Calculated properties

Cu2(OH)3Cl [P21/m] | r²SCAN+rVV10 and HSE06 | frequency of the strongest IR mode 3501 1/cm | IR intensity of the most intense mode 2049 km/mol | infrared intensity sum 5139 km/mol | highest polar LO phonon frequency 3643 1/cm